First-principles data

bare C54-TiSi2(001) slab, reaction C4H10O3P* → C4H10O2P* + O* at a full inhibitor layer of butylphosphonic acid (bound by BuPO3H2 → PC4H10O3* + H*; 3.8 per nm²), slab cell with a surface area of 1.57 nm² by optB88-vdW//r2SCAN+rVV10 (remark: r2SCAN+rVV10 missed its lab check on layers' densities and losses; the products may lie far above their lowest places; the slab has a lower form) → ΔEr (products adsorbed on the surface) 0.29 eV
dissociation of adsorbed AlHCl into AlH* and Cl* on Al-terminated Al3Ta(110) by optB88-vdW//rev-vdW-DF2 (remark: this method puts whole depositions too far uphill) → surface reaction energy ΔE, each adsorbate in its own cell 0.46 eV
reaction Al(N(CH3)2)(CH3)* → Al(CH3)* + N(CH3)2* on Mo(321) by rev-vdW-DF2 (remark: this method puts whole depositions too far uphill) → surface reaction energy ΔE, each adsorbate in its own cell -0.70 eV
surface reaction CCC(CH2)CO_ads → CH2CCC_ads + CO_ads over Ru(10-15) by rev-vdW-DF2 (remark: not checked against measurements) → surface reaction energy ΔE, each adsorbate in its own cell -0.39 eV
NH2/OH/NH-terminated amorphous Si2N2O (1.7, 3.4 and 3.4 groups/nm², respectively), reaction N-H* + PH2(tBu) → N-PH2* + isobutane (PH2(tBu) = (tert-butyl)phosphine), slab cell with a surface area of 1.18 nm² by rev-vdW-DF2//r2SCAN+rVV10 (remark: not checked against measurements; its edge-sharing tetrahedra may be unusually reactive; one patch of a glass that a learned potential made; the slab has a lower form) → ΔE, separated reactants → adsorbed products -0.33 eV, reaction energy to the fully separated products, referenced to the separated reactants -0.11 eV, overall energy change from isolated reactants to isolated products (with annealing of the surface) -0.25 eV, by-product desorption energy 0.22 eV
amorphous Al2O3 with 7.2 OH/nm², reaction O-H* + Si2H6 → O-SiH3* + SiH4, slab cell with a surface area of 1.11 nm² by ωB97M-V//r2SCAN+rVV10 (remark: not checked against measurements; one patch of a glass that a learned potential made; other bonds change too; the slab has a lower form) → ΔE, separated reactants → adsorbed products -1.76 eV, reaction energy to the fully separated products, referenced to the separated reactants -1.47 eV, by-product desorption energy 0.30 eV
dissociation of adsorbed CH3CH2CH2C into CH3CH2CHC* and H* on Si-terminated NbSi2(10-12) by r2SCAN+rVV10//rev-vdW-DF2 (remark: not checked against measurements) → surface reaction energy ΔE, each adsorbate in its own cell -0.06 eV
the reaction Mo(NH)Cl2* → Mo(HCl)NCl* on Mo/N-terminated β-Mo2N(001) by r2SCAN+rVV10//rev-vdW-DF2 (remark: this method puts whole depositions too far uphill) → surface reaction energy ΔE, each adsorbate in its own cell 1.95 eV
4H-SiC(000-1) with bilayer-height steps and H termination away from the reaction site, reaction C2H4(g) → C2H4* (addition to dangling bonds; one C atom bonds to the bare site) at a bare Si atom at a step's edge, H adsorbed on a neighbouring Si atom, 2.62 nm² slab cell by ωB97M-V//r2SCAN+rVV10 (remark: not checked against measurements) → reaction energy relative to the separated reactants -1.03 eV
splitting of cyclo[CH2CH2CH2CH2CH] into cyclo[CH2CH2CH2CHCH] and atomic hydrogen on silicon-terminated IrSi(011) (all species adsorbed, axes b < a < c) by optB88-vdW//rev-vdW-DF2 (remark: not checked against measurements) → surface reaction energy ΔE, each adsorbate in its own cell 0.42 eV
the reaction Ir(CH2CHCHCH2)* → Ir(CH2CHCCH2)* + H* on Ir(111) by optB88-vdW//rev-vdW-DF2 (remark: this method puts whole depositions too far uphill) → surface reaction energy ΔE, each adsorbate in its own cell 0.24 eV
otherwise H-covered Si(001)-2×1, reaction SiH2Cl* + H* → SiH2* + HCl(g) (elimination from an adsorbed fragment; the group's Cl leaves with the other site's H, and its Si atom bonds to that site) at neighbouring atoms of two dimers in one row (Si-SiH2Cl and Si-H), 2.36 nm² cell by ωB97M-V//r2SCAN+rVV10 (remark: not checked against measurements) → overall reaction energy, products separated 2.17 eV, E_rxn, adsorbed final state, no desorption 1.97 eV, product desorption energy 0.20 eV
bond scission of adsorbed SiF2CH3 that gives CH3* and SiF2* on the Si-terminated (111) surface of CoSi2 by RPBE//rev-vdW-DF2 (remark: not checked against measurements) → surface reaction energy ΔE, each adsorbate in its own cell 0.23 eV
reaction SiC* → C* + Si* on Si-terminated NiSi2(111) by rev-vdW-DF2 (remark: not checked against measurements) → surface reaction energy ΔE, each adsorbate in its own cell 0.21 eV
reaction cyclo[CH2CH2CH2CHCHCH]* → chd* + H* on Al-terminated γ-TiAl(110), chd: 1,3-cyclohexadiene by optB88-vdW//rev-vdW-DF2 (remark: not checked against measurements) → surface reaction energy ΔE, each adsorbate in its own cell 0.29 eV
the reaction RuF2* + H* → RuF* + HF* on Al-terminated RuAl(100) by rev-vdW-DF2 (remark: this method puts whole depositions too far uphill) → surface reaction energy ΔE, each adsorbate in its own cell 1.50 eV
H/Si(001)-(2×1), H-covered everywhere but the reaction site, reaction BCl3(g) → BCl2* + Cl* (dissociative adsorption) at neighbouring atoms of two dimers in one row (bare Ge and bare Ge), lateral cell area of 2.36 nm² by HSE06-D3(BJ)//r2SCAN+rVV10 (remark: not checked against measurements) → reaction energy relative to the separated reactants -1.99 eV
bixbyite In2O3(111) ALD starting surface with 3.4 bridging hydroxyls (OH) per nm², reaction O-H* + MoO2Cl2 → O-MoO2Cl* + HCl (first ligand exchange), lateral cell area of 1.78 nm² by RPBE//r2SCAN+rVV10 (remark: not checked against measurements) → reaction energy with both reactants and products at infinite separation -0.28 eV, energy change from the separated reactants to the separated products, at the energetically preferred site found -0.26 eV, reaction energy from separated reactants to adsorbed products, before desorption -0.11 eV, product desorption energy -0.18 eV
CH2OH* → CHOH* + H* on Ni(111) by rev-vdW-DF2 (remark: not checked against measurements) → surface reaction energy ΔE, each adsorbate in its own cell -0.32 eV
clean Si(001)-(2×1) surface, εxx = εyy = +1.5%, reaction Sn (second layer) + Si (top layer) → Sn (top layer) + Si (second layer) (direct exchange between the top two layers; the two bonded atoms swap places directly, with no adatom or vacancy to help), lateral cell area of 2.44 nm² by RPBE//r2SCAN+rVV10 (remark: not checked against measurements; a bare dimer is flat rather than buckled in some state; on this stretched face a flat dimer may be lower) → energy of reaction -0.46 eV, ΔEr to the product at the lowest-energy site found -0.72 eV
*CH3OH → *CH2OH + *H on the Al/Ir-terminated IrAl(110) facet by rev-vdW-DF2 (remark: not checked against measurements) → surface reaction energy ΔE, each adsorbate in its own cell -0.30 eV
dissociation of adsorbed SiCl3CH3 into adsorbed CH3 and SiCl3 on Si-terminated hexagonal MoSi2(10-11) by rev-vdW-DF2 (remark: not checked against measurements) → surface reaction energy ΔE, each adsorbate in its own cell -0.24 eV
reaction Al(CH3)2(Cp)* → Al(CH3)2* + (Cp)* on Al/Sc-terminated Al3Sc(111) by RPBE//rev-vdW-DF2 (remark: this method puts whole depositions too far uphill) → surface reaction energy ΔE, each adsorbate in its own cell -1.09 eV
organosilicate glass (SiCOH) with one methyl group to each Si (modelled as Si22C22O33H66), reaction Si-O + NH3 → Si-NH2 + H-O of one molecule with one Si-O bond, lowest found in a search over such bonds by PBE0-D3(BJ) on r2SCAN+rVV10 geometries (remark: the same calculation in r2SCAN+rVV10 missed its lab check on reaction energies; the glass is a bond-switching model) → energy of reaction from the separated gas molecule and glass, negative when energetically favored -0.13 eV